According to transition-state theory on rev-vdW-DF2//r2SCAN+rVV10, MoCl5 adsorbed on a full inhibitor layer of benzotriazole (bound by benzotriazole + NH2* → C6H4N3* + NH3; 3.4 per nm²), less one molecule per cell, on amorphous Si3N4, surface groups: 4.3 NH2/nm² + 4.3 NH/nm² (simulation cell cross-section 1.16 nm²) (remark: not checked against measurements; one patch of a glass that a learned potential made; the slab has a lower form; with estimated vibrations) has an Arrhenius activation energy of molecular desorption at 400 °C of 1.02 eV, a common logarithm of k_des in s⁻¹ for the molecularly adsorbed species leaving intact at 250 °C of 9.2, a common logarithm of k_des in s⁻¹ for the molecularly adsorbed species leaving intact at 400 °C of 11.4 and a common logarithm of k_des in s⁻¹ for the molecularly adsorbed species leaving intact at 550 °C of 12.8.
According to optB88-vdW//rev-vdW-DF2, CH3CO adsorbed on the Mo(321) surface (remark: the same calculation in rev-vdW-DF2 missed its lab check) has an E_f [CH4(g)/H2O(g)/H2(g) reference] of 0.53 eV.
At the rev-vdW-DF2 level, surface-bound SiCl2I on (210)-oriented HfSi (silicon termination, axial lengths b < c < a) shows a nearest-neighbour Cl_ads–Hf_surf distance of 2.61 Å, a nearest-neighbour Si_ads–Hf_surf distance of 2.64 Å, a nearest-neighbour I_ads–Hf_surf distance of 2.99 Å, a r_max(Cl–Si), adsorbate-internal bonds of 2.31 Å and a Si–I bond length in the adsorbate of 2.75 Å.
According to PBE0-D3(BJ)//ωB97X-D3(BJ), the gas-phase DI channel e⁻ + RhCl(PF3) → 2e⁻ + Rh(PF3)⁺ + Cl (remark: not checked against measurements; a ground state's spin is unsure) has a 0 K thermochemical limit for the reaction of 10.97 eV.
According to TASK, nitrogen vacancy near the Si3N4/Si(111) interface (at a depth of 3.6 Å in amorphous Si3N4 from interface 2, 3-fold coordinated by Si) (remark: one site in one model; one charge is only metastable; the glass itself may hold the carrier; includes a wider rearrangement of the stack; the carrier is trapped on other atoms nearby; its rebonding leaves an atom further out short of a bond; not converged with the cell's size; the same calculation in HSE06 missed its lab check) has a Fermi energy relative to the Si VBM at which charge states +1 and 0 are equally stable of 1.28 eV.
At the harmonic transition-state theory on optB88-vdW//rev-vdW-DF2 level, the reaction SiH2I2* → SiHI2* + H* on Si-terminated tetragonal MoSi2(112) (remark: the same calculation in rev-vdW-DF2 missed its lab check on barriers) shows a lg(k_fwd/s⁻¹) at 200 °C of 10.3, a lg(k_fwd/s⁻¹) at 300 °C of 10.7, a lg(k_fwd/s⁻¹) at 400 °C of 11.0, a log10 kb (s⁻¹ per site, unit coverages) at 300 °C of 0.1 and a log10 of the reactive sticking coefficient at 300 °C of -0.5.
According to HISS, substitutional Cl at the O site in amorphous InGaZnO4 quenched at 3 K/ps (oxygen position formerly bound to zinc (1.98 Å) and indium (2.15, 2.17, 2.19 Å), electron chemical potential at the CBM, atomic references ½Cl2 and ½O2) (remark: a learned potential made the glass; not checked against measurements; one site in one model) has a defect formation energy E^f[X^q] for q = +1 of 2.49 eV.
At the r2SCAN+rVV10 level, free-standing monolayer 2H-MoSe2 (remark: such values missed their lab check) shows a VBM relative to the vacuum level of -5.58 eV.
According to r2SCAN, a Ga atom (bonded to 5 O at 1.83 to 2.22 Å) in a-Ga2O3 (melt-quench model no. 2, without defects) (remark: such values missed their lab check; a learned potential made the glass) has a ⁷¹Ga quadrupole coupling constant (C_Q) of 15.4 MHz and an EFG asymmetry parameter η of 0.12.
According to PBEsol on rescaled r2SCAN geometries (VASP), interstitial Cu at the I3 (T2) stacking fault on (0001) in silicon (Si) [P63/mmc] (q = +1, with respect to the lowest-energy site in the bulk) (remark: not checked against measurements) has a site energy at 2.8 Å from the fault center with 4 Si neighbors of -0.091 eV.
According to r2SCAN, the ferroelectric orthorhombic phase of ZrO2 with 12.5% Ce on cation sites, the dopants in a cluster of adjacent sites (fully relaxed Zr28Ce4O64 supercell, single-domain, x_1 along the long axis and x_3 along P, with P referenced to fluorite) (remark: not checked against measurements) has a stiffness matrix element C44 of 79 GPa, a stiffness matrix element C55 of 72 GPa and a stiffness matrix element C66 of 105 GPa.
According to r2SCAN, a single interstitial Na atom in a-Si4O5N2 (q = 0, average of the lowest-energy sites of the cells) (remark: this method missed its lab check; a learned potential made the glass; charge or spin leaves the guest in some cells) has a dNN of Na of 2.32 Å.
At the r2SCAN-D4//ωB97X-D3(BJ) level, dissociative electron attachment to gas-phase PO2Br yielding O⁻ and POBr (remark: not checked against measurements) shows a 0 K thermochemical limit for the reaction of 3.55 eV.
At the HSE06 level, C on Al's site in AlSb [F-43m] (charge +1) shows an onsite force constant Φii of the carbon atom along any direction of 10.4 eV/Å².
At the RPBE-D3//r2SCAN+rVV10 level, As(NMe2)3 adsorbed on hydroxylated α-Al2O3(0001), with 15.3 bridging OH per nm² (molecularly adsorbed at 0.73 per nm²) (remark: not checked against measurements) shows an adsorption energy, defined as E(adsorbate/surface) − E(surface) − E(free adsorbate) of -0.87 eV.
According to rev-vdW-DF2, CH3C(CH3)CH3(ads) → CH3C(CH2)CH3(ads) + H(ads) on TiN(100) with mixed N/Ti termination (remark: this method missed its lab check; a much lower path may exist) has a forward activation barrier from the adsorbed reactant of 1.38 eV.